First-principles data

Au₃Sb₂ (010) surface [Pbam], 16.8 Å thick layer; DFT-PBEsol; specific surface energy 0.48 J/m2